Cu2Si2PBi3 (space group C2) was studied in hybrid DFT (HSE06), where its calculated band gap equals 0.0 eV.
C6H4BBrO2 (space group C2/c) (-2.25% biaxial strain in the (001) plane) was studied in TASK, where its electron band mass equals 2.19 m0.
Within N12-SX, Cu₂CaGeSe₄ (space group I4̄) is found to have a calculated direct band gap of 1.462 eV and a median optical transition energy of 4.862 eV.
Within PBEsol+D3, the cadmium zinc sulfide Cd₃ZnS₄ (space group R3̄m) (under 12 GPa pressure) (remark: doubtful: the gap is so narrow that the bands may be crossed or inverted) is found to have a calculated band gap of 0.0 eV.
intermetallic PtCo₇ (space group P6̄m2) was studied in DFT-PBEsol, where its calculated density equals 11.39 g/cm³, its average nearest-neighbor distance equals 2.458 Å, its unit-cell edge length a equals 5.034 Å, its length of lattice vector c equals 4.035 Å and its mean distance d_avg of the 12 nearest atoms from the Co site equals 2.500 Å.
Within r²SCAN+rVV10, GeSb4Se7 (space group P-3m1) (+0.5% uniaxial strain along [1-100]) is found to have a mean transverse strain ε_trans of -0.159 %.
Within BEEF-vdW, InSb₅Te₉ (space group P3m1) is found to have a heat of formation of -0.1 eV/atom.
Within SCAN+rVV10, intermetallic Fe₂PtNi₉ (space group P4/mmm) (remark: doubtful: it includes the strain energy of another functional's geometry) is found to have a heat of formation of -0.1 eV/atom.
Within DFT-PBEsol, SrMgSi (space group Pnma) is found to have a volume per atom of 25 Å^3/atom.
Within DFT-PBEsol, the aluminum zirconium carbide Al₄Zr₃C₆ (space group R3̄m) is found to have a heat of formation of -0.5 eV/atom.
NbTaLu₂N₄O₂ (space group Pm) was studied in DFT-PBEsol, where its VRH shear modulus G equals 50.43 GPa, its E_VRH equals 138.3 GPa, its ν_VRH equals 0.371, its isotropic aggregate V_P equals 5.121 km s⁻¹ and its v_t (polycrystal) equals 2.317 km s⁻¹.
FeLiCs₂C₆N₆ (space group Fm3̄m) was studied in DFT-PBEsol, where its heat of formation equals -0.1 eV/atom.